First-principles data

At the DD-PBE0 on HSE06 geometries level, Co on Ge's site in diamond-cubic Ge (Fd-3m) (at the measured lattice, charge -2, spin 3/2, about Td symmetry, nucleus: Ge with 4 Ge at 2.44 to 2.45 Å, 6.18 Å from the atom with the most spin, mean of 12 alike) (remark: the isotropic part lacks core polarization) shows an isotropic ⁷³Ge hyperfine constant of -3.95 MHz and a b(⁷³Ge) (hyperfine tensor with A∥ = a + 2b) of -0.26 MHz.